gaseous Sn(SiCl3)Cl3⁺, doublet, cation of: trichloro(trichlorosilyl)tin by ωB97X-D3(BJ) -> Sn-Si distance 2.796 Å, Sn-Cl distance (center to ligand) 2.252 Å, Cl-Sn-Cl angle 116 degrees, Cl-Sn-Si angle 102 degrees